DFT results

compound	symmetry	functional	volume [Å³/atom]
cubic ordered Mo₃Al₀.₅Ga₀.₅	Pm-3	DFT-LDA	14.5
tetragonal ScYAl₂O₆	P4/mmm	DFT (PBEsol)	9.7